ThCd3 in Pm-3m | r²SCAN | E$_{form}$ -0.10 eV per atom
orthorhombic NbNBr$_{2}$ in Cmcm, #63 | r2SCAN+D4 | E$_{form}$ -1.04 eV per atom